Simulation summary

r²SCAN+D3(BJ) predicts that LaSc3O6 [R3] has a theoretical max. energy gap near EF of 4.821 eV and a theoretical energy gap between occupied and unoccupied states of 4.821 eV.

HSE06 gives a neutral Zr-on-Sc antisite (site 1 of 2) in Sc2PbZrO6 [R3] (70-atom cell) a theoretical max. energy gap near EF of 2.981 eV, a theoretical energy gap between occupied and unoccupied states of 1.201 eV, a net spin magnetisation per cell of 1 Bohr magnetons and a highest spin magnetic moment among all atomic sites of 0.154 Bohr magnetons.

HSE06+D3(BJ) gives TiMoSe4 [Cm] a theoretical E_gap of 0.0 eV.

r2SCAN gives the MgTiN2(10-10) surface [R-3m] (d_slab = 3.5 Å) a γ_surf of 2.4 J/m2.